Computed values

Q: What does r2SCAN give for Y3Zr3NbN8 (R-3m, no. 166)?
A: The ⟨q_Bader⟩(Y) is 1.90 e, the ⟨q_Bader⟩(Zr) is 2.21 e, the ⟨q_Bader⟩(Nb) is 2.34 e and the ⟨q_Bader⟩(N) is -1.84 e.

Task: estimate the r2SCAN+rVV10 result for K2LiSnCl5 (Cmc2_1, no. 36).
Answer: ⟨q_Bader⟩(K) 0.86 e, ⟨q_Bader⟩(Li) 0.91 e, ⟨q_Bader⟩(Sn) 1.27 e and ⟨q_Bader⟩(Cl) -0.78 e

Q: What does r2SCAN give for Pd4CuSn (C2/m, no. 12)?
A: The ⟨q_Bader⟩(Pd) is -0.27 e, the ⟨q_Bader⟩(Cu) is 0.25 e and the ⟨q_Bader⟩(Sn) is 0.85 e.

Task: estimate the r2SCAN result for Ca2Au2In (Immm, no. 71).
Answer: ⟨q_Bader⟩(Ca) 1.41 e, ⟨q_Bader⟩(Au) -1.27 e and ⟨q_Bader⟩(In) -0.29 e

Task: estimate the r2SCAN result for ErAu4 (I4/m, no. 87).
Answer: ⟨q_Bader⟩(Er) 1.77 e and ⟨q_Bader⟩(Au) -0.44 e

Q: What does r2SCAN give for TaFe2B2 (I4/mmm, no. 139)?
A: The ⟨q_Bader⟩(Ta) is 1.60 e, the ⟨q_Bader⟩(Fe) is 0.18 e and the ⟨q_Bader⟩(B) is -0.98 e.

Q: What does r2SCAN+rVV10 give for Rb3USe4 (P2/c, no. 13)?
A: The ⟨q_Bader⟩(Rb) is 0.79 e, the ⟨q_Bader⟩(U) is 2.03 e and the ⟨q_Bader⟩(Se) is -1.10 e.

Q: What does r2SCAN give for Er2Pd2In (P4/mbm, no. 127)?
A: The ⟨q_Bader⟩(Er) is 1.59 e, the ⟨q_Bader⟩(Pd) is -1.35 e and the ⟨q_Bader⟩(In) is -0.48 e.

Q: What does r2SCAN give for NiCuAs6 (C2/m, no. 12)?
A: The ⟨q_Bader⟩(Ni) is 0.13 e, the ⟨q_Bader⟩(Cu) is 0.25 e and the ⟨q_Bader⟩(As) is -0.06 e.

Task: estimate the r2SCAN result for Rb2PaW3O12 (R-3m, no. 166).
Answer: ⟨q_Bader⟩(Rb) 0.92 e, ⟨q_Bader⟩(Pa) 2.98 e, ⟨q_Bader⟩(W) 3.11 e and ⟨q_Bader⟩(O) -1.18 e

Task: estimate the r2SCAN result for Sc2HfIr5B2 (P4/mbm, no. 127).
Answer: ⟨q_Bader⟩(Sc) 1.72 e, ⟨q_Bader⟩(Hf) 1.76 e, ⟨q_Bader⟩(Ir) -1.06 e and ⟨q_Bader⟩(B) 0.06 e

Task: estimate the r2SCAN result for Sc6Rh5Pt (Cmmm, no. 65).
Answer: ⟨q_Bader⟩(Sc) 1.59 e, ⟨q_Bader⟩(Rh) -1.54 e and ⟨q_Bader⟩(Pt) -1.85 e

Task: estimate the r2SCAN result for LaNi5Ge2 (Immm, no. 71).
Answer: ⟨q_Bader⟩(La) 1.49 e, ⟨q_Bader⟩(Ni) -0.22 e and ⟨q_Bader⟩(Ge) -0.20 e

Task: estimate the r2SCAN result for MnPd9Al2 (P4/mmm, no. 123).
Answer: ⟨q_Bader⟩(Mn) 0.97 e, ⟨q_Bader⟩(Pd) -0.50 e and ⟨q_Bader⟩(Al) 1.76 e

Q: What does r2SCAN give for YbTl3 (Pm-3m)?
A: The ⟨q_Bader⟩(Yb) is 1.34 e and the ⟨q_Bader⟩(Tl) is -0.45 e.

Task: estimate the r2SCAN+U result for MgCrO3 (Pnma, no. 62).
Answer: ⟨q_Bader⟩(Mg) 1.77 e, ⟨q_Bader⟩(Cr) 2.07 e and ⟨q_Bader⟩(O) -1.28 e

Task: estimate the r2SCAN+rVV10 result for C2H6NI2 (P-1, no. 2).
Answer: ⟨q_Bader⟩(C) 0.26 e, ⟨q_Bader⟩(H) 0.22 e, ⟨q_Bader⟩(N) -1.10 e and ⟨q_Bader⟩(I) -0.37 e

Task: estimate the r2SCAN result for MgIn4Sn3 (Immm, no. 71).
Answer: ⟨q_Bader⟩(Mg) 1.51 e, ⟨q_Bader⟩(In) -0.12 e and ⟨q_Bader⟩(Sn) -0.35 e

Q: What does r2SCAN give for Hf3GeN (Cmcm, no. 63)?
A: The ⟨q_Bader⟩(Hf) is 1.30 e, the ⟨q_Bader⟩(Ge) is -1.92 e and the ⟨q_Bader⟩(N) is -1.98 e.

Task: estimate the r2SCAN result for Zr3Ti2Al4 (C2/m, no. 12).
Answer: ⟨q_Bader⟩(Zr) 0.92 e, ⟨q_Bader⟩(Ti) 0.68 e and ⟨q_Bader⟩(Al) -1.03 e

Q: What does r2SCAN give for Y3Cu2Al7 (R-3m, no. 166)?
A: The ⟨q_Bader⟩(Y) is 1.46 e, the ⟨q_Bader⟩(Cu) is -1.88 e and the ⟨q_Bader⟩(Al) is -0.09 e.

Q: What does r2SCAN give for MnPdAu2 (P4/mmm, no. 123)?
A: The ⟨q_Bader⟩(Mn) is 1.05 e, the ⟨q_Bader⟩(Pd) is -0.19 e and the ⟨q_Bader⟩(Au) is -0.43 e.

Q: What does r2SCAN give for Ce2N2H (P-3m1, no. 164)?
A: The ⟨q_Bader⟩(Ce) is 1.92 e, the ⟨q_Bader⟩(N) is -1.59 e and the ⟨q_Bader⟩(H) is -0.65 e.

Task: estimate the r2SCAN+rVV10 result for C10H18Cl4CoN2O2 (P-1, no. 2).
Answer: ⟨q_Bader⟩(N) -1.11 e, ⟨q_Bader⟩(H) 0.25 e, ⟨q_Bader⟩(Co) 1.16 e, ⟨q_Bader⟩(C) 0.18 e, ⟨q_Bader⟩(O) -1.21 e and ⟨q_Bader⟩(Cl) -0.69 e

Task: estimate the r2SCAN result for CaGa2TeO6 (C2/c, no. 15).
Answer: ⟨q_Bader⟩(Ca) 1.61 e, ⟨q_Bader⟩(Ga) 1.95 e, ⟨q_Bader⟩(Te) 2.43 e and ⟨q_Bader⟩(O) -1.32 e

Task: estimate the r2SCAN+rVV10 result for La3SeS2 (Immm).
Answer: ⟨q_Bader⟩(La) 1.56 e, ⟨q_Bader⟩(Se) -1.51 e and ⟨q_Bader⟩(S) -1.59 e

Task: estimate the r2SCAN result for LaSc5In6 (Immm).
Answer: ⟨q_Bader⟩(La) 1.01 e, ⟨q_Bader⟩(Sc) 1.34 e and ⟨q_Bader⟩(In) -1.28 e

Q: What does r2SCAN+rVV10 give for C15H11ClO2 (P2_1, no. 4)?
A: The ⟨q_Bader⟩(C) is 0.12 e, the ⟨q_Bader⟩(H) is 0.07 e, the ⟨q_Bader⟩(O) is -1.20 e and the ⟨q_Bader⟩(Cl) is -0.24 e.

Q: What does r2SCAN give for SrCaPdO3 (Imm2, no. 44)?
A: The ⟨q_Bader⟩(Sr) is 1.55 e, the ⟨q_Bader⟩(Ca) is 1.57 e, the ⟨q_Bader⟩(Pd) is 0.72 e and the ⟨q_Bader⟩(O) is -1.28 e.

Q: What does r2SCAN give for PtSi4P4 (P1, no. 1)?
A: The ⟨q_Bader⟩(Pt) is -1.06 e, the ⟨q_Bader⟩(Si) is 1.75 e and the ⟨q_Bader⟩(P) is -1.49 e.

Q: What does r2SCAN+rVV10 give for Cs3Au2Br11 (P2_1/c, no. 14)?
A: The ⟨q_Bader⟩(Cs) is 0.85 e, the ⟨q_Bader⟩(Au) is 0.52 e and the ⟨q_Bader⟩(Br) is -0.33 e.

Q: What does r2SCAN give for ZrAg2 (I4/mmm)?
A: The ⟨q_Bader⟩(Zr) is 1.47 e and the ⟨q_Bader⟩(Ag) is -0.74 e.